Calculated properties

[HSE06] monoclinic Ge2Sb4SeTe7 in Pm, applied [010]–[001] shear of +1.12%: theoretical lowest direct bandgap = 0.387 eV